At the hybrid DFT (HSE06) level, a neutral vacant Nb site in NbVB [No. 139] (30-atom cell, from the pure elements) (remark: doubtful: it includes the strain energy of another functional's geometry) shows a defect formation enthalpy ΔH_f of 6.59 eV. According to DFT (LDA), a neutral vacant Se site (next to 1 Cd and 3 Mg) in MgCd₂Zn₂Se₅ [No. 160] (40-atom cell, from the pure elements) (remark: doubtful: it includes the strain energy of another functional's geometry) has a defect formation enthalpy ΔH_f of 3.45 eV.